We ran revTPSS on monoclinic Sc6SiSn2Te3 in C2/m, #12 (under an applied pressure of 0.5 GPa) and found that its density of states within about 0.4 eV of the Fermi energy is 0.319 states/eV per atom. When orthorhombic La3S4Y in Cmmm, #65 is calculated with DFT-PBEsol, the theoretical band gap is 0.0 eV. We ran DFT-PBEsol on CsKPdO2 in C2/m (on the lattice of KRbPdO2) and found that its min. optical phonon freq. at Γ (imag. as negative) is 63.62 1/cm. We ran rev-vdW-DF2 on PtS2 in P63mc and found that its highest Γ-point phonon frequency of the simulation cell is 330.9 1/cm. When 1T-PtTe2 (-1% strain applied along the [11-20] axis) is calculated with PET-OMat-S (machine-learned potential) (remark: without LO-TO splitting), the highest phonon wavenumber at q = 0 (without LO–TO splitting) is 172 1/cm. When rhombohedral InLaS2 in R-3m, #166 is calculated with TASK, the hole eff. mass (directional harmonic avg.) is 0.382 mₑ. We ran DFT-PBEsol on tetragonal HfN2OZr in I4mm, #107 and found that its C33 is 273.0 GPa, its C44 is 19.30 GPa, its Poisson's ratio (Voigt–Reuss–Hill average) is 0.383, its longitudinal wave speed c_L in a polycrystal is 5.985 km/s, its aggregate shear-wave velocity V_S is 2.608 km/s and its θ_D from elastic constants is 338.9 K. When LaZnPO in R-3m is calculated with DFT-PBEsol, the volume is 18 Å³/atom. We ran optPBE-vdW on rhombohedral Br2HK in R-3m, #166 and found that its volume is 36 Å³/atom. We ran DFT (r2SCAN) on tetragonal AgAuInSn in I-4m2, #119 and found that its volume is 21 Å³/atom. We ran PET-OMat-S (machine-learned potential) on cubic AlMgRhZr in F-43m, #216 and found that its G_Hill is 54.95 GPa, its E_Hill is 143.3 GPa, its C11 is 161.2 GPa, its C12 is 101.8 GPa, its C44 is 82.85 GPa and its Poisson's ratio (Voigt–Reuss–Hill average) is 0.304. We ran DFT-PBEsol on monoclinic AsGa3NSb in Cc, #9 and found that its average distance from As to its 4 nearest neighbors is 2.455 Å and its average distance from Sb to its 4 nearest neighbors is 2.603 Å.